Simulation summary

In₃Sb (Pmm2) by DFT-PBEsol => ρ 7.403 g/cm³, mean NN distance 3.181 angstrom, lattice parameter along the a axis 3.181 angstrom, lattice parameter b 5.350 angstrom, unit-cell edge length c 6.145 angstrom, ⟨d⟩ from the In site to its 12 NNs 3.342 angstrom